1. the reaction RuCp2(g) + CH3OH(g) → Ru(s) + 2 CpH(g) + HCHO(g): ωB97M-V with measured sublimation enthalpies (remark: this method missed its lab check) reaction enthalpy at 298 K 1.12 eV
2. reaction 13 Al(C2H5)3(g) + 3 TiF4(g) → Ti3Al(s) + 12 Al(C2H5)2F(g) + 15/2 C2H4(g) + 15/2 C2H6(g): CCSD(T) with measured sublimation enthalpies and rev-vdW-DF2's formation energy of the solid reaction enthalpy at 298 K -2.67 eV
3. reaction Ti(N(CH3)2)2Cl2(g) + Si3H8(g) → TiSi2(s) + 2 CH3NCH2(g) + SiCl2(g) + 5 H2(g): ωB97M(2) with measured sublimation enthalpies and rev-vdW-DF2's formation energy of the solid (remark: the same calculation in ωB97M-V missed its lab check) reaction enthalpy at 298 K 3.05 eV
4. overall reaction Rh(CH2CHCH2)(CO)2(g) + (1/4) O2(g) → Rh(s) + (5/6) CH3CHCH2(g) + (5/2) CO(g): ωB97M-V with measured sublimation enthalpies (remark: this method missed its lab check) reaction enthalpy at 298 K -1.04 eV